Computed values

| formula | symmetry | case | method | ΔEf [eV/atom] |
|---|---|---|---|---|
| InSbTe2 | R-3m, no. 166 | - | r²SCAN+rVV10 | -0.20 |
| La4YbSi3O13 | P6_3, no. 173 | - | r2SCAN | -3.55 |
| Hg2GaCl5 | Cmme | - | r²SCAN+rVV10 | -0.97 |
| RhVO4 | Pnc2, no. 30 | no spin | r²SCAN+U | -1.77 |
| BaMn2Sn2 | I4/mmm, no. 139 | - | r2SCAN | -0.44 |
| IrBe2 | Cmcm, no. 63 | - | r²SCAN+rVV10 | -0.59 |
| CsNaFe2Si2O8 | P2_1, no. 4 | - | r²SCAN+U+rVV10 | -2.39 |
| Na4CdP2 | Cc | - | r²SCAN+rVV10 | -0.44 |